When La on Al's site next to Zr on Al's site in alpha-Al2O3 in R-3c (charge -1, spin 1, about C1 symmetry) is calculated with DD-PBE0 on HSE06 geometries, the total spin-up minus spin-down population of the Al atoms is 0.06 electrons, the total spin-up minus spin-down population of the La atoms is 0.28 electrons, the total spin-up minus spin-down population of the O atoms is 0.53 electrons and the total spin-up minus spin-down population of the Zr atoms is 1.13 electrons.